DFT results

| Formula | System | Theory | Remark | Result |
|---|---|---|---|---|
| amorphous In-Ga-Zn oxide (In:Ga:Zn = 3:1:2) | O atom (bonded to 1 Ga and 2 Zn; 2.82 Å from the defect) at an O vacancy with one H 2.8 Å away (charge -1; as H on metal; the missing O was bonded to 2 In, 1 Ga and 1 Zn; the metals nearest to the vacant site are In at 1.5 Å, In at 2.1 Å, Zn at 2.2 Å, Ga at 2.2 Å and Ga at 3.4 Å) | DFT (r2SCAN) | not checked against measurements; a learned potential made the glass; metals trap two of the electrons, and in HSE06 such forms are almost never as stable as charge +1; without the cell's charged background, about 0.2 eV higher per unit of positive charge; with the core hole its sign may differ | initial-state O 1s binding-energy shift (relative to its element's mean in the defect-free film) -0.05 eV; initial-state O 1s binding-energy shift (relative to the same atom without the defect) -0.04 eV |
| (111) face of bare silver | ordered monolayer of the thiol C11H24OS (R-SH → RS* + ½ H2, R = 11-hydroxyundecyl) | rev-vdW-DF2 | this kind of calculation missed its lab check; without the metal adatoms that real thiolates bind | packing density with the lowest energy per molecule (out of 3.97, 4.63 and 5.56) 4.63 molecules/nm² |
| GeSe2 in the amorphous state | one Ne atom, guest stationary in the most stable position of one cell, its centre 3.33 Å from the nearest atom of the empty glass, nearest guest–host pair Ne–Se at 3.34 Å | r²SCAN+rVV10 | a learned potential made the glass | harmonic wavenumber of the guest with the glass held still (highest mode) 80 cm-1; harmonic wavenumber of the guest with the glass held still (2nd highest mode) 60 cm-1; harmonic wavenumber of the guest with the glass held still (3rd highest mode) 50 cm-1 |
| 2H-AlN | Os_Al center, charge +2, spin 1/2, about Cs symmetry, nucleus: Al with 4 N at 1.85 to 1.98 Å, 2.99 Å from the atom with the most spin, mean of 2 alike | hybrid DFT (HSE06) | the isotropic part lacks core polarization | principal ²⁷Al hyperfine value (smallest in size) 17.8 MHz; principal ²⁷Al hyperfine value (middle in size) 18.4 MHz; principal ²⁷Al hyperfine value (largest in size) 25.6 MHz |